Simulation summary

Si2CGe (Pmc2_1), neutral Ge monovacancy (VGe) (site 2 of 2), pure-element reservoirs, 32-atom supercell by r2SCAN meta-GGA -> formation energy E_f 0.79 eV